First-principles data

Formula	Space group	Case	Functional	Remark	Electron affinity [eV]
GeO4Ti(100) slab	Cmmm	slab thickness = 9.6 Å	r²SCAN+rVV10	-	6.27
CuGaAsCl	Cc	(010) surface, 11.8 Å film	PBE	-	3.91
AlBiGaInSb4(100) slab	I-4	slab thickness = 15.9 Å	r2SCAN	doubtful: the cell's symmetry or starting geometry may have kept it from a lower structure	4.60
InGaAlAs3	P3m1	(11-20) surface, 6.2 Å film	PBE	-	4.65